First-principles data

When Ca3GdTe4 in R-3m is calculated with HSE06, the theoretical E_gap is 0.00 eV. We ran HSE06 on Cu2TiSe3 in C2/m and found that its theoretical E_gap is 0.96 eV.